Simulation summary

PET-MAD-S 1.6 (machine-learned potential) predicts that the (001) surface of MoAl2 (Cmcm) (11.0 Å film) has a surface formation energy of 2.35 J m⁻².
DFT (PBEsol) predicts that the (001) As2 Cu1 Mn2 O8 surface (P-1) (6.2 Å thick film) has a surface formation energy of 0.37 J m⁻².
DFT (PBEsol) predicts that the (010) Mo1 Pd5 surface (Cmmm) (5.8 Å thick film) has a surface formation energy of 1.70 J m⁻².
mBEEF gives the (10-10) Al3 Pd1 Si2 Y3 surface (P-62m) (17.8 Å thick film) (remark: doubtful: it includes the strain energy of another functional's geometry) a surface formation energy of 1.14 J m⁻².
hybrid DFT (HSE06) predicts that the (11-20) surface of BaZnAl2 (R-3m) (6.5 Å film) (remark: doubtful: it includes the strain energy of another functional's geometry) has a surface formation energy of 0.61 J m⁻².
DFT (r2SCAN) gives the (001) Ge1 Hg1 Rb2 Se4 surface (I-42m) (10.4 Å thick film) a surface formation energy of 0.62 J m⁻².
HSE12s predicts that the (100) surface of Pt2NiCu3 (C2/m) (11.7 Å film) (remark: doubtful: it includes the strain energy of another functional's geometry) has a surface formation energy of 1.77 J m⁻².
SevenNet-0 (machine-learned potential) gives the (100) C1 N1 O2 Sc4 surface (I4/mmm) (4.5 Å thick film) a surface formation energy of 0.92 J m⁻².
HISS gives the (100) S5 Te1 Zn6 surface (C2) (17.4 Å thick film) (remark: doubtful: it includes the strain energy of another functional's geometry) a surface formation energy of 0.50 J m⁻².
MACE-MPA-0 (machine-learned potential) gives the (110) surface of TiVRhGa (F-43m) (6.5 Å film) a surface formation energy of 1.83 J m⁻².
r2SCAN+D3(BJ)-ATM predicts that the (001) Cl2 I1 Rb1 Sn1 surface (P21/m) (8.2 Å thick film) has a surface formation energy of 0.13 J m⁻².
r2SCAN+SOC predicts that the (100) Al1 O4 W1 surface (Cmmm) (15.9 Å thick film) has a surface formation energy of 2.47 J m⁻².
r2SCAN+D4 predicts that the (100) Al1 Ba1 Ga1 Te4 surface (P4/nbm) (4.2 Å thick film) (remark: doubtful: it includes the strain energy of another functional's geometry) has a surface formation energy of 0.30 J m⁻².
r2SCAN+D3(BJ)-ATM predicts that the (010) surface of LaAsS (Pnma) (3.9 Å film) has a surface formation energy of 0.81 J m⁻².
r2SCAN+rVV10 gives the (110) Ru3 Ti4 W1 surface (P4/mmm) (8.6 Å thick film) a surface formation energy of 3.13 J m⁻².
DFT (PBEsol) gives the (100) surface of K3InBr4 (I4/mmm) (13.1 Å film) a surface formation energy of 0.10 J m⁻².
DFT (PBEsol) gives the (001) Ni1 Si2 Zr1 surface (Cmcm) (5.7 Å thick film) a surface formation energy of 1.80 J m⁻².
r2SCAN+rVV10 predicts that the (100) Rh2 Y2 Zn1 surface (C2/c) (9.5 Å thick film) has a surface formation energy of 1.60 J m⁻².
DFT (PBEsol) gives the (010) As2 In5 N1 P2 surface (Cm) (6.1 Å thick film) a surface formation energy of 0.66 J m⁻².
DFT (PBEsol) gives the (110) surface of MnFe2Ge (Fm-3m) (7.9 Å film) (remark: doubtful) a surface formation energy of 2.32 J m⁻².
DFT (r2SCAN) gives the (100) surface of Li3ClI2 (Imm2) (6.4 Å film) a surface formation energy of 0.17 J m⁻².
DFT (PBEsol) predicts that the (110) surface of InAl5 (P4/mmm) (10.4 Å film) has a surface formation energy of 0.84 J m⁻².
SevenNet-l3i5 (machine-learned potential) gives the (11-20) surface of MoRhCo2 (P3m1) (8.0 Å film) a surface formation energy of 2.02 J m⁻².
DFT (r2SCAN) gives the (010) surface of BaZnO2 (Pna21) (11.0 Å film) a surface formation energy of 0.56 J m⁻².